compound	symmetry	functional	formation energy [eV atom⁻¹]
In2AlP2As	Imm2	PBE	-0.36